Computed values

| compound | system | method | remark | mean tilt of the tails from the surface normal [degrees] |
|---|---|---|---|---|
| bare Cu(100) | ordered monolayer of the phosphonic acid C12H27O3P (R-PO(OH)2 → RPO3* + H2, R = dodecyl), 5.26 molecules per nm², 2 per cell | rev-vdW-DF2 | this kind of calculation missed its lab check; such tilts were far too large | 29 |